According to r2SCAN, AlN (P63mc) with Te on 2.78% of the N sites (1.3×10²¹ cm⁻³) (periodic array of neutral dopants, at the undoped r2SCAN lattice, site symmetry m, no spin-orbit coupling) (remark: not checked against measurements; the valence band edge is ill-defined) has a calculated centre of gravity of the minority-spin impurity band in the band gap above the top of the valence band of 0.56 eV, a calculated E_min − E_V for the minority-spin impurity band in the band gap of 0.17 eV, a calculated top of the spin-down (minority) in-gap impurity band, referenced to the valence band top of 1.02 eV, a minority-spin in-gap impurity band filling of 100 %, a degree of localisation on Te of the minority-spin impurity band in the gap of 40 % and an in-gap IB weight on the NN atoms of Te (minority spin, ↓) of 7 %. According to LAK on r2SCAN+rVV10 geometries, 2H-phase MoSe2 (P63/mmc) with 4.17% Sn-for-Mo substitution (dopant concentration 6.7×10²⁰ cm⁻³) (layered bulk crystal, periodic neutral dopants, pristine r2SCAN+rVV10 cell, no SOC) (remark: not checked against measurements; the valence band edge is ill-defined) has a calculated centre of gravity of the minority-spin impurity band in the band gap above the top of the valence band of 0.28 eV, a calculated E_min − E_V for the minority-spin impurity band in the band gap of 0.01 eV, a calculated top of the spin-down (minority) in-gap impurity band, referenced to the valence band top of 0.45 eV, a minority-spin in-gap impurity band filling of 33 %, a degree of localisation on Sn of the minority-spin impurity band in the gap of 2 % and an in-gap IB weight on the NN atoms of Sn (minority spin, ↓) of 6 %. According to LAK on r2SCAN geometries, InAlP2:Ge (space group P-4m2) with Ge substituting 6.25% of P, [Ge_P] = 1.4×10²¹ cm⁻³ (chemically ordered alloy, periodic neutral impurities, r2SCAN lattice of the undoped host, spin-orbit coupling neglected) (remark: not checked against measurements; its carriers are neither clearly free nor bound; the valence band edge is ill-defined) has a calculated centre of gravity of the minority-spin impurity band in the band gap above the top of the valence band of 0.54 eV, a calculated E_min − E_V for the minority-spin impurity band in the band gap of 0.40 eV, a calculated top of the spin-down (minority) in-gap impurity band, referenced to the valence band top of 0.84 eV, a minority-spin in-gap impurity band filling of 0.0 %, a degree of localisation on Ge of the minority-spin impurity band in the gap of 27 % and an in-gap IB weight on the NN atoms of Ge (minority spin, ↓) of 29 %. At the TASK on r2SCAN geometries level, InAlP2 (P-4m2) with a substitutional Sn concentration of 6.8×10²⁰/cm³ (6.25% of Al lattice sites) (chemically ordered alloy, periodic neutral impurities, r2SCAN lattice of the undoped host, spin-orbit coupling neglected) (remark: not checked against measurements) shows a calculated centre of gravity of the minority-spin impurity band in the band gap above the top of the valence band of 2.50 eV, a calculated E_min − E_V for the minority-spin impurity band in the band gap of 2.37 eV, a calculated top of the spin-down (minority) in-gap impurity band, referenced to the valence band top of 2.58 eV, a minority-spin in-gap impurity band filling of 0.0 %, a degree of localisation on Sn of the minority-spin impurity band in the gap of 28 % and an in-gap IB weight on the NN atoms of Sn (minority spin, ↓) of 44 %. At the LAK on r2SCAN geometries level, diamond (Fd-3m structure) in which aluminum substitutes for 1.56% of the carbon atoms (2.8×10²¹ impurities per cubic centimeter) (periodic neutral impurities, r2SCAN lattice of the undoped host, spin-orbit coupling neglected) (remark: not checked against measurements; its carriers are neither clearly free nor bound; the valence band edge is ill-defined) shows a calculated centre of gravity of the minority-spin impurity band in the band gap above the top of the valence band of 0.26 eV, a calculated E_min − E_V for the minority-spin impurity band in the band gap of 0.01 eV, a calculated top of the spin-down (minority) in-gap impurity band, referenced to the valence band top of 0.64 eV, a minority-spin in-gap impurity band filling of 70 %, a degree of localisation on Al of the minority-spin impurity band in the gap of 13 % and an in-gap IB weight on the NN atoms of Al (minority spin, ↓) of 34 %. According to r2SCAN on r2SCAN+rVV10 geometries, 2H-phase MoTe2 (P63/mmc) with 1% N-for-Te substitution (dopant concentration 2.6×10²⁰ cm⁻³) (layered bulk crystal, periodic neutral dopants, pristine r2SCAN+rVV10 cell, no SOC) (remark: not checked against measurements; its carriers are neither clearly free nor bound; the valence band edge is ill-defined) has a calculated centre of gravity of the minority-spin impurity band in the band gap above the top of the valence band of 0.28 eV, a calculated E_min − E_V for the minority-spin impurity band in the band gap of 0.27 eV, a calculated top of the spin-down (minority) in-gap impurity band, referenced to the valence band top of 0.30 eV, a minority-spin in-gap impurity band filling of 5 %, a degree of localisation on N of the minority-spin impurity band in the gap of 8 % and an in-gap IB weight on the NN atoms of N (minority spin, ↓) of 12 %. At the LAK on r2SCAN geometries level, cubic BN (F-43m) doped with C on 1.56% of the B sites (1.3×10²¹ cm⁻³) (periodic dopant array, charge state q = 0, cell fixed to the undoped r2SCAN lattice, local symmetry 3m, no SOC) (remark: not checked against measurements) shows a calculated centre of gravity of the minority-spin impurity band in the band gap above the top of the valence band of 0.11 eV, a calculated E_min − E_V for the minority-spin impurity band in the band gap of -0.12 eV, a calculated top of the spin-down (minority) in-gap impurity band, referenced to the valence band top of 0.38 eV, a minority-spin in-gap impurity band filling of 100 %, a degree of localisation on C of the minority-spin impurity band in the gap of 4 % and an in-gap IB weight on the NN atoms of C (minority spin, ↓) of 40 %. According to HSE06 on r2SCAN geometries, AlSb (F-43m) with Si on 6.25% of the Al sites (1.1×10²¹ cm⁻³) (periodic array of neutral dopants, at the undoped r2SCAN+rVV10 lattice, no spin-orbit coupling) (remark: not checked against measurements; its carriers are neither clearly free nor bound) has a calculated centre of gravity of the minority-spin impurity band in the band gap above the top of the valence band of 1.63 eV, a calculated E_min − E_V for the minority-spin impurity band in the band gap of 1.23 eV, a calculated top of the spin-down (minority) in-gap impurity band, referenced to the valence band top of 1.80 eV, a minority-spin in-gap impurity band filling of 36 %, a degree of localisation on Si of the minority-spin impurity band in the gap of 15 % and an in-gap IB weight on the NN atoms of Si (minority spin, ↓) of 35 %.